DFT results

CsCoS$_{2}$ in Immm, no. 71, uniaxial strain ∥ [001]: -2.4%
functional: MACE-MPA-0 (machine-learned potential)
remark: doubtful: it relaxed to a cell whose proportions differ from the given one's by over 8%
average volume per atom: 27.7 Å³/atom

WMo$_{3}$Se$_{8}$ in P$\bar{6}$m2, no. 187
functional: MS2
calculated smallest valence-to-conduction band gap at the same k-point: 1.269 eV